DFT results

rhombohedral BaSrZnGa (R3m); r2SCAN+rVV10; permittivity at 633 nm (ε1) -6.2; permittivity at 633 nm (ε2) 12
monoclinic Ba3PtAs (P21/c); r2SCAN+rVV10; mean Bader basin volume (Ba) 31.2 Å³; mean Bader basin volume (Pt) 40.0 Å³; mean Bader basin volume (As) 43.4 Å³
tetragonal Mg3Ir4Si (I4/mmm); r2SCAN (remark: metallic, and in good metals electrons carry most of the heat); bulk over shear modulus 1.80; longitudinal sound speed 5.07 km/s; transverse sound speed 2.86 km/s; mean sound speed 3.18 km/s; Debye temperature 393 K; minimum lattice thermal conductivity 1.0 W/(m K)
Sc4SnGeN (Cmcm); r2SCAN; resistivity times mean free path along worst axis 32.4 ×10⁻¹⁶ Ω m²; spin polarisation of current 16 %
monoclinic Sr2HfCl8 (C2/m); r2SCAN+rVV10; computed least direct gap with spin-orbit coupling 4.18 eV
monoclinic Ba3RhGa3 (C2/m); r2SCAN; states at the Fermi level 0.64 per eV per atom
rhombohedral Sr7CaPd2O12 (R32); r2SCAN; bulk over shear modulus 1.79; longitudinal sound speed 5.84 km/s; transverse sound speed 3.30 km/s; mean sound speed 3.67 km/s; Debye temperature 449 K; minimum lattice thermal conductivity 1.2 W/(m K)
orthorhombic CsRbHfO3 (Cmcm); r2SCAN; nearest neighbours (Hf–O) 1.92 Å; nearest neighbours (Rb–O) 2.76 Å; nearest neighbours (Cs–O) 3.04 Å
rhombohedral ZnAl3 (R-3m); r2SCAN; mean Bader charge (Zn) -0.39 e; mean Bader charge (Al) 0.13 e
Ba5Mn3O12Cl apatite; r2SCAN+U; magnetisation 0.063 T
monoclinic CsRbSiTe3 (C2/m); r2SCAN+rVV10; formation energy -0.82 eV/atom
monoclinic K3Ce2HfSe6 (C2/m); HSE06; computed band gap 0.00 eV
Co2MnAl (P4/mmm); r2SCAN; interband ε2 (0.5 eV) 75; interband ε2 (0.75 eV) 37; interband ε2 (1 eV) 22; interband ε2 (1.25 eV) 15; interband ε2 (1.5 eV) 12; interband ε2 (2 eV) 18
orthorhombic Hf2NbCo2 (Immm); r2SCAN; quadrupole coupling size (Nb) 67.6 MHz; highest NQR line (Nb) 11.2 MHz; field gradient Vzz (Co) 2.11 ×10²¹ V/m²; field gradient's asymmetry (Co) 0.25; quadrupole coupling size (Co) 21.4 MHz; highest NQR line (Co) 4.57 MHz
cubic Cs2RbPuF6 (Fm-3m); r2SCAN+U; formation energy -3.41 eV/atom
RbNa2HgF8 (P-1); r2SCAN; nearest neighbours (F–F) 1.95 Å; nearest neighbours (Hg–F) 2.08 Å; nearest neighbours (Na–F) 2.26 Å; nearest neighbours (Rb–F) 2.77 Å
hexagonal Ti3Rh2Pd3 (P-62m); r2SCAN; absorption of a small sphere in water (400 to 700 nm) 10 μm²/μm³; absorption of a small sphere in water (700 to 1350 nm) 4.8 μm²/μm³
monoclinic Al2Se3 (Cc); r2SCAN+rVV10; nearest neighbours (Al–Se) 2.31 Å
orthorhombic Ti11Pt4Zn9 (Cmmm); r2SCAN; electrons per atom (filled shells, Ti 3d) 3.1; band centre from the Fermi level (filled shells, Ti 3d) -1.79 eV; electrons per atom (filled shells, Pt 5d) 8.9; band centre from the Fermi level (filled shells, Pt 5d) -4.50 eV; electrons per atom (filled shells, Zn 3d) 9.9; band centre from the Fermi level (filled shells, Zn 3d) -7.34 eV
K2Cu2PaSe4 (C2/m); r2SCAN+rVV10; formation energy -1.19 eV/atom
monoclinic Rb2PbHg2Te4 (C2/m); r2SCAN; r2SCAN gap without the coupling 0.72 eV
Ca4Mg3Cu (P4/mmm); r2SCAN; colour CIELAB (L*) 80; colour CIELAB (a*) 4; colour CIELAB (b*) 0.00; colour CIELAB (C*) 4
Ba4Cr2NbS9 (P321); r2SCAN; electrons per atom (filled shells, Ba 5p) 6.0; band centre from the valence band top (filled shells, Ba 5p) -13.50 eV; electrons per atom (filled shells, Cr 3d) 4.7; band centre from the valence band top (filled shells, Cr 3d) -2.96 eV; electrons per atom (filled shells, Nb 4d) 3.9; electrons per atom (filled shells, S 3p) 5.0
tetragonal Rh3Pd (P4/mmm); r2SCAN; resistivity times mean free path along worst axis 5.50 ×10⁻¹⁶ Ω m²